Calculated properties

Mo (Im-3m), W substituting for Mo, 6.25% W by GGA-PBEsol -> cell parameter a 3.132 Å, mean dopant–neighbour distance over the 8 closest atoms 2.714 Å, volume change per atom 0.084 %
SO6I2 (#15) by PBE+D3(BJ) (remark: doubtful) -> hole effective mass mh* harmonically averaged over directions 1.144 mₑ